According to r2SCAN+rVV10, C32H20Cu2Mo4N4O17 (P-1) has an electron density of states mass of 8.9 m_e, an effective density of conduction states at 300 K of 6.6e+20 per cm³, a distance to the next conduction band of its spin of 0.06 eV, a distance to the conduction bottom of the other spin of 0.55 eV, a hole density of states mass of 11 m_e and an effective density of valence states at 300 K of 8.8e+20 per cm³.
At the r2SCAN+rVV10 level, strontium rhodium nitride (Sr6RhN) (C2/m) shows a plasma frequency of 2.12 eV, a rms Fermi velocity of 3.54 ×10⁵ m/s, a resistivity times mean free path of 42.1 ×10⁻¹⁶ Ω m², a lowest plasma frequency of 1.78 eV, a highest plasma frequency of 2.39 eV and a resistivity times mean free path along best axis of 33.8 ×10⁻¹⁶ Ω m².
According to r2SCAN+rVV10, cesium copper titanium selenide (CsCu3TiSe4) (P2_1/m) has a calculated least direct gap slope with log volume of 0.93 eV and a hydrostatic bulk modulus of 25.8 GPa.
At the r2SCAN+rVV10 level, europium chloride (EuCl3) (P2_1/m) shows a mean Bader charge (Eu) of 1.99 e and a mean Bader charge (Cl) of -0.66 e.
At the r2SCAN shifted to the HSE06 gap level, ZnSn2O5 (Cmcm) shows an onset of direct absorption at 1 per μm of 3.81 eV, a calculated onset above band gap of 1.06 eV, an onset of direct absorption at 10 per μm of 4.62 eV, a direct absorption at 589 nm of 0.00 per μm and an efficiency of an ideal solar cell 0.5 μm thick by direct absorption of 1.0 %.
At the r2SCAN level, NbGdSrBaO6 (P-1) shows a magnetisation of 0.55 T.
At the r2SCAN level, intermetallic Ca2Au3Zn2 (C2/m) shows a quadrupole coupling size (Zn) of 7.26 MHz and a highest NQR line (Zn) of 2.18 MHz.
At the r2SCAN+U+rVV10 level, CrH2P3O10·2H2O (P2/c) shows a site moments (Cr) of 2.42 μB.
According to r2SCAN, Sc4SiTe3 (P2/c) has an elastic constant (C46) of 10.0 GPa.
At the r2SCAN level, intermetallic La8MgCu2 (C2/m) shows a volume of 31.4 Å³ per atom.
At the r2SCAN level, intermetallic La3IrIn5 (P-62m) shows a nearest neighbours (Ir–In) of 2.96 Å, a nearest neighbours (La–Ir) of 2.96 Å and a nearest neighbours (In–In) of 3.02 Å.
According to r2SCAN, intermetallic GdAgTl (P-6m2) has a sizes of spin moments (with spin-orbit coupling, Gd) of 7.26 μB and a net spin moment (with spin-orbit coupling) of 7.48 μB per formula unit.
According to r2SCAN, intermetallic HfNiAu (I4mm) has a calculated band gap with spin-orbit coupling of 0.00 eV.
According to r2SCAN, Ag2TaSbO6 (Fm-3m) has a distance to the next valence band of 0.00 eV.
At the r2SCAN level, hafnium phosphide (Hf5P6) (C2/m) shows a nearest neighbours (Hf–P) of 2.59 Å.
At the r2SCAN+rVV10 shifted to the HSE06 gap level, C6H2CdN2O4 (P2_1/c) shows a refractive index at long wavelengths of 1.82, an electronic permittivity of 3.32, a refractive index at 589 nm of 1.87, a birefringence at long wavelengths of 0.289, a birefringence at 589 nm of 0.322 and a Abbe number of 24.
At the r2SCAN level, AgZn6Ga (R-3) shows a permittivity at 633 nm (ε1) of -35 and a permittivity at 633 nm (ε2) of 40.
According to r2SCAN, strontium protactinium nitride (SrPa2N4) (Cmcm) has a calculated band gap of 1.14 eV.
At the r2SCAN+rVV10 shifted to the HSE06 gap level, barium silver niobium sulfide (BaAgNbS4) (P2_1/m) shows a refractive index at 589 nm (along b) of 2.66, a refractive index at 589 nm (at 24° from c) of 2.72 and a refractive index at 589 nm (at 39° from a) of 2.87.
According to r2SCAN+rVV10, Rb2Cs2OI2 (I4/mmm) has a mean Bader charge (Cs) of 0.77 e, a mean Bader charge (Rb) of 0.79 e, a mean Bader charge (O) of -1.49 e and a mean Bader charge (I) of -0.81 e.
At the r2SCAN level, barium gadolinium tantalum oxide (Ba2GdTaO6) (C2/m) shows a formation energy of -3.43 eV per atom.
According to r2SCAN, intermetallic LiRh3 (Imm2) has an elastic constant (C11) of 398 GPa, an elastic constant (C12) of 109 GPa, an elastic constant (C13) of 135 GPa, an elastic constant (C22) of 349 GPa, an elastic constant (C23) of 121 GPa and an elastic constant (C33) of 326 GPa.
According to r2SCAN, titanium nickel phosphide (Ti2NiP) (P2_1/m) has a mean interband ε2 from 800 to 2500 nm of 38.
According to r2SCAN shifted to the HSE06 gap, ordered LiHf0.5Ti0.5RhSn (P-4m2) has a refractive index at long wavelengths of 4.07, an electronic permittivity of 16.6, a refractive index at 589 nm of 6.17, a birefringence at long wavelengths of 0.021, a birefringence at 589 nm of 0.156 and an onset of direct absorption at 1 per μm of 1.93 eV.
At the r2SCAN level, Bi12SbO20 (I23) shows an electrons per atom (filled shells, Bi 6s) of 1.7, a band centre from the Fermi level (filled shells, Bi 6s) of -11.18 eV, an electrons per atom (filled shells, Bi 6p) of 1.4, a band centre from the Fermi level (filled shells, Bi 6p) of -6.22 eV, an electrons per atom (filled shells, Sb 5s) of 0.8 and a band centre from the Fermi level (filled shells, Sb 5s) of -10.49 eV.
According to r2SCAN, yttrium gold tin sulfide (YAuSnS3) (Pnma) has an electron density of states mass of 1.1 m_e, an effective density of conduction states at 300 K of 2.7e+19 per cm³, a distance to the next conduction band of 0.00 eV, a hole mass of 0.61 m_e, a hole density of states mass of 0.63 m_e and an effective density of valence states at 300 K of 1.2e+19 per cm³.
According to HSE06, sodium thallium mercury fluoride (Na2TlHgF8) (P-1) has a calculated band gap of 2.25 eV.
At the r2SCAN+rVV10 level, potassium silver scandium chloride (KAgScCl5) (C2/c) shows a band centre from the valence band top (filled shells, Cl 3p) of -2.38 eV.
At the r2SCAN+rVV10 level, lithium thallium beryllium chloride (LiTlBe2Cl6) (C2/c) shows a field gradient Vzz (Be) of -0.37 ×10²¹ V/m², a field gradient's asymmetry (Be) of 0.82, a quadrupole coupling size (Be) of 0.470 MHz and a highest NQR line (Be) of 0.260 MHz.
According to r2SCAN, Al2CaGeO6 (R-3) has a volume of 11.4 Å³ per atom.
According to r2SCAN shifted to the HSE06 gap, ZnAsF7 (Imma) has an onset of direct absorption at 1 per μm of 7.34 eV, a calculated onset above band gap of 1.00 eV, an onset of direct absorption at 10 per μm of 7.98 eV, a direct absorption at 589 nm of 0.00 per μm and an efficiency of an ideal solar cell 0.5 μm thick by direct absorption of 0.0 %.
According to r2SCAN, intermetallic Fe7Co (C2/m) has a field gradient Vzz (Co) of -0.28 ×10²¹ V/m², a field gradient's asymmetry (Co) of 0.15, a quadrupole coupling size (Co) of 2.80 MHz and a highest NQR line (Co) of 0.599 MHz.